Relaxed structures from a DFT study of CHC(O)CC(CH)O adsorbed on Ir(100)

They can include metastable forms and reference structures, such as a clean host or a free molecule. Learned potentials proposed many of the starting structures, and made any amorphous part.

A slab (C5H2Ir80O2), relaxed in rev-vdW-DF2 with the first 48 atoms held:
89
Lattice="10.9144 0 0 0 10.9144 0 0 0 25" pbc="T T F"
Ir 0 0 6
Ir 2.729 0 6
Ir 5.457 0 6
Ir 8.186 0 6
Ir 0 2.729 6
Ir 2.729 2.729 6
Ir 5.457 2.729 6
Ir 8.186 2.729 6
Ir 0 5.457 6
Ir 2.729 5.457 6
Ir 5.457 5.457 6
Ir 8.186 5.457 6
Ir 0 8.186 6
Ir 2.729 8.186 6
Ir 5.457 8.186 6
Ir 8.186 8.186 6
Ir 1.364 1.364 7.929
Ir 4.093 1.364 7.929
Ir 6.822 1.364 7.929
Ir 9.55 1.364 7.929
Ir 1.364 4.093 7.929
Ir 4.093 4.093 7.929
Ir 6.822 4.093 7.929
Ir 9.55 4.093 7.929
Ir 1.364 6.822 7.929
Ir 4.093 6.822 7.929
Ir 6.822 6.822 7.929
Ir 9.55 6.822 7.929
Ir 1.364 9.55 7.929
Ir 4.093 9.55 7.929
Ir 6.822 9.55 7.929
Ir 9.55 9.55 7.929
Ir 0 0 9.859
Ir 2.729 0 9.859
Ir 5.457 0 9.859
Ir 8.186 0 9.859
Ir 0 2.729 9.859
Ir 2.729 2.729 9.859
Ir 5.457 2.729 9.859
Ir 8.186 2.729 9.859
Ir 0 5.457 9.859
Ir 2.729 5.457 9.859
Ir 5.457 5.457 9.859
Ir 8.186 5.457 9.859
Ir 0 8.186 9.859
Ir 2.729 8.186 9.859
Ir 5.457 8.186 9.859
Ir 8.186 8.186 9.859
Ir 1.364 1.36 11.821
Ir 4.091 1.361 11.817
Ir 6.821 1.367 11.819
Ir 9.552 1.361 11.817
Ir 1.364 4.098 11.821
Ir 4.09 4.096 11.817
Ir 6.822 4.09 11.819
Ir 9.552 4.096 11.817
Ir 1.364 6.822 11.825
Ir 4.094 6.822 11.823
Ir 6.821 6.819 11.816
Ir 9.549 6.822 11.823
Ir 1.364 9.55 11.825
Ir 4.094 9.55 11.823
Ir 6.822 9.552 11.816
Ir 9.549 9.55 11.823
Ir 2.737 0.003 13.64
Ir 10.907 0.003 13.64
Ir 2.731 2.729 13.637
Ir 5.448 2.729 13.627
Ir 8.194 2.729 13.627
Ir 10.912 2.729 13.637
Ir 2.736 5.455 13.64
Ir 10.906 5.455 13.64
Ir 2.733 8.186 13.639
Ir 10.91 8.186 13.639
Ir 5.458 0.007 13.704
Ir 8.185 0.008 13.703
Ir 5.458 5.45 13.703
Ir 8.185 5.45 13.704
Ir 5.436 8.186 13.695
Ir 8.207 8.186 13.695
C 6.821 8.186 15.228
C 6.82 5.605 15.261
C 6.822 10.768 15.261
H 6.823 0.702 15.959
H 6.82 4.756 15.96
C 6.817 6.901 16.036
C 6.826 9.472 16.036
O 6.809 6.874 17.25
O 6.834 9.499 17.25

A slab (C5H2Ir80O2), relaxed in rev-vdW-DF2 with the first 48 atoms held:
89
Lattice="10.9144 0 0 0 10.9144 0 0 0 25" pbc="T T F"
Ir 0 0 6
Ir 2.729 0 6
Ir 5.457 0 6
Ir 8.186 0 6
Ir 0 2.729 6
Ir 2.729 2.729 6
Ir 5.457 2.729 6
Ir 8.186 2.729 6
Ir 0 5.457 6
Ir 2.729 5.457 6
Ir 5.457 5.457 6
Ir 8.186 5.457 6
Ir 0 8.186 6
Ir 2.729 8.186 6
Ir 5.457 8.186 6
Ir 8.186 8.186 6
Ir 1.364 1.364 7.929
Ir 4.093 1.364 7.929
Ir 6.822 1.364 7.929
Ir 9.55 1.364 7.929
Ir 1.364 4.093 7.929
Ir 4.093 4.093 7.929
Ir 6.822 4.093 7.929
Ir 9.55 4.093 7.929
Ir 1.364 6.822 7.929
Ir 4.093 6.822 7.929
Ir 6.822 6.822 7.929
Ir 9.55 6.822 7.929
Ir 1.364 9.55 7.929
Ir 4.093 9.55 7.929
Ir 6.822 9.55 7.929
Ir 9.55 9.55 7.929
Ir 0 0 9.859
Ir 2.729 0 9.859
Ir 5.457 0 9.859
Ir 8.186 0 9.859
Ir 0 2.729 9.859
Ir 2.729 2.729 9.859
Ir 5.457 2.729 9.859
Ir 8.186 2.729 9.859
Ir 0 5.457 9.859
Ir 2.729 5.457 9.859
Ir 5.457 5.457 9.859
Ir 8.186 5.457 9.859
Ir 0 8.186 9.859
Ir 2.729 8.186 9.859
Ir 5.457 8.186 9.859
Ir 8.186 8.186 9.859
Ir 1.36 1.366 11.799
Ir 4.096 1.363 11.814
Ir 6.823 1.353 11.829
Ir 9.543 1.36 11.816
Ir 1.369 4.091 11.802
Ir 4.101 4.096 11.82
Ir 6.818 4.088 11.82
Ir 9.544 4.087 11.815
Ir 1.356 6.819 11.814
Ir 4.095 6.828 11.829
Ir 6.828 6.829 11.833
Ir 9.546 6.816 11.823
Ir 4.088 9.543 11.822
Ir 6.823 9.549 11.824
Ir 9.553 9.548 11.828
Ir 1.365 9.55 11.809
Ir 0.023 0.022 13.63
Ir 2.709 0.01 13.624
Ir 0.006 2.724 13.631
Ir 2.724 2.728 13.63
Ir 5.454 2.723 13.639
Ir 8.186 2.715 13.636
Ir 0.013 5.426 13.626
Ir 8.182 5.434 13.636
Ir 2.727 5.457 13.634
Ir 5.454 5.463 13.644
Ir 2.7 8.184 13.634
Ir 5.424 0.003 13.695
Ir 8.191 0.019 13.707
Ir 0.017 8.179 13.698
Ir 5.45 8.197 13.711
Ir 8.174 8.106 13.834
C 9.725 8.041 15.312
C 5.5 9.575 15.276
C 8.052 9.662 15.271
H 4.626 9.551 15.942
H 9.845 7.162 15.964
C 9.3 9.289 16.053
C 6.765 9.722 16.068
O 9.741 9.754 17.073
O 6.749 9.881 17.273
